First-principles data

At the r2SCAN level, monoclinic W8Mo2Fe [C2/m, #12] shows a shortest W–Fe bond length of 2.70 Å, a nearest-neighbour spacing d(W–W) of 2.71 Å and a nearest-neighbour spacing d(Mo–Mo) of 2.73 Å.

According to r2SCAN, hexagonal Ti4PN2S [P-6m2, #187] has a width of the energy range where the principal components of Re ε differ in sign of 0.00 eV and a ⟨ε2^inter⟩ (800–2500 nm) of 34.

According to r²SCAN+rVV10, monoclinic AgHgI [Pm, #6] has a V/N of 29.8 A^3/atom.

At the HSE06 level, monoclinic LaBi3Se6 [P21/m, #11] shows a theoretical Eg^dir of 1.62 eV, a theoretical energy gap including spin-orbit interaction of 0.80 eV and a theoretical lowest direct bandgap including spin-orbit interaction of 1.01 eV.

At the r²SCAN+rVV10 level, C9H14N2O7 [P21] shows an energy above the convex hull of 199 meV per atom, an E_coh of 4.64 eV/atom and a ρ_calc of 1.63 g/cm3.

At the r2SCAN level, BaPt4Sn12 [Im-3] shows a formation energy of -0.45 eV/atom.

At the r2SCAN level, trigonal BaPaTaO6 [P-31c, #163] shows a magnitude of the O quadrupole coupling constant of 0.571 MHz and a highest nuclear quadrupole resonance frequency of oxygen of 0.154 MHz.

According to HSE06, monoclinic Ga(NH3)3F3 [P21/c, #14] has a theoretical Eg^dir of 7.06 eV and a theoretical energy gap including spin-orbit interaction of 7.02 eV.